{"formula": "cyclo[C(CH3)CH2CH2CH2CH] adsorbed on Pt(111)", "xc": "rev-vdW-DF2", "shortest C–Pt bond length between adsorbate and surface [Å]": 2.12, "longest intra-adsorbate C-C bond length [Å]": 1.54}